| Formula | Symmetry | Case | Theory | Remark | Result |
|---|---|---|---|---|---|
| SrAg2 | P6/mmm, #191 | - | PBEsol | - | C13 28.77 GPa; C33 42.85 GPa; C44 20.85 GPa; VRH Poisson's ratio 0.320; polycrystalline longitudinal sound velocity 3.243 km/s; v_t (polycrystal) 1.669 km/s |
| Pt7Ni5 | Pmm2, #25 | +2% biaxial strain in the (010) plane, other dimensions held | r2SCAN | - | mean density of states in a window of roughly ±0.4 eV centred on E_F 0.795 states/eV per atom; electron spin polarization in an energy window around E_F -38.00 %; maximum local spin moment 1.109 μ_B; strain energy E_s 16.61 meV per atom; average in-plane stress (tensile positive) 9.250 GPa |
| Sc2SSe2 | C2/m, #12 | - | PET-MAD-S 1.6 (machine-learned potential) | without LO-TO splitting | highest Γ-point phonon frequency 324 cm^-1 |
| Nb2WSi3C6 | P3m1, #156 | - | optB86b-vdW | - | mean density of states in a window of roughly ±0.4 eV centred on E_F 0.303 states/eV per atom |
| Ba2CoPO6 | Fm-3m, #225 | no spin | r2SCAN | - | volume per atom 11.3 A^3/atom |
| YPt7 | Fm-3m, #225 | - | PET-OMAD-S (machine-learned potential) | - | Voigt–Reuss–Hill shear modulus 69.51 GPa; isotropic Young's modulus in the Voigt–Reuss–Hill (VRH) scheme 187.9 GPa; C11 273.6 GPa; C12 180.1 GPa; C44 90.68 GPa; VRH Poisson's ratio 0.352 |
| LiH2I | P2_1/m, #11 | +0.75% biaxial strain in the (001) plane | rev-vdW-DF2 | - | calculated band-gap energy 4.69 eV |
| K2Li2HfS4 | C2/m, #12 | - | rev-vdW-DF2 | doubtful: it includes the strain energy of another functional's geometry | ΔH_f -1.60 eV per atom |
| CsZnCdBO3Cl2 | R3 | - | DD-r2SCANH | - | calculated smallest direct gap 7.617 eV |
| SiBr4 | C2/c, #15 | - | r2SCAN+D3(BJ) | - | optical transition energy (median) 9.469 eV |
| TiIn2AlO6 | R3 | - | r2SCAN | - | calculated band-gap energy 0.00 eV |
| Cs2CuAuCl6 | I4/mmm, #139 | - | PBEsol | - | harmonic mean of the directional hole effective masses 0.270 mₑ; Voigt–Reuss–Hill shear modulus 9.72 GPa; isotropic Young's modulus in the Voigt–Reuss–Hill (VRH) scheme 24.84 GPa; C11 37.83 GPa; C12 14.91 GPa; C13 7.63 GPa |
| TaV2C2 | Cmc21 | - | r2SCAN | - | density 9.551 g/cm^3; avg. NN distance r_NN 2.050 angstrom; a-axis length 3.015 angstrom; lattice constant b 9.731 angstrom; c 7.273 angstrom; average nearest-neighbor distance at the 4-coordinate Ta site 2.253 angstrom |
| CuCPS | R3m | - | PBEsol | without LO-TO splitting | highest Γ-point phonon frequency 1462 cm^-1 |
| Co6Sn5Al | Cmmm, #65 | - | HSE06 | - | magnetic moment 0.48 μ_B/atom |
| Li2MgC2O6 | R-3 | - | MACE-MPA-0 (machine-learned potential) | - | frequency of the lowest Γ-point optical mode (negative values denote imaginary frequencies) 112.9 cm^-1 |
| HfTi3Se8 | C2/m, #12 | at 1.5 GPa | r2SCAN | - | mean density of states in a window of roughly ±0.4 eV centred on E_F 0.206 states/eV per atom |
| La2Si2O7 | C2/m | - | SevenNet-l3i5+D3(BJ) (machine-learned potential) | - | ΔH_f -3.25 eV per atom |
| BeO2 | Pa-3 | - | HSE12s | - | calculated smallest direct gap 7.762 eV |
| Pb4H6Cl10Si4 | P-1, #2 | at 3 GPa | rVV10 | without LO-TO splitting | highest Γ-point phonon frequency 1746 cm^-1 |
| WNi2 | Cmcm, #63 | - | r2SCAN | - | longest center-to-vertex distance in the W coordination polyhedron 2.604 angstrom |
| V2B2C | Cmcm, #63 | - | PBE | - | volume per atom 8.2 A^3/atom |
| WCo7 | Fm-3m, #225 | - | optB88-vdW | - | mean density of states in a window of roughly ±0.2 eV centred on E_F 1.118 states/eV per atom; electron spin polarization in an energy window around E_F -46.82 %; maximum local spin moment 1.775 μ_B |
| Pd5Cu4 | I4/mmm, #139 | - | r2SCAN | - | a-axis length 8.106 angstrom; c 3.700 angstrom; density 10.74 g/cm^3; avg. NN distance r_NN 2.636 angstrom; shortest center-to-vertex distance in the Pd coordination polyhedron 2.634 angstrom; longest center-to-vertex distance in the Pd coordination polyhedron 2.802 angstrom |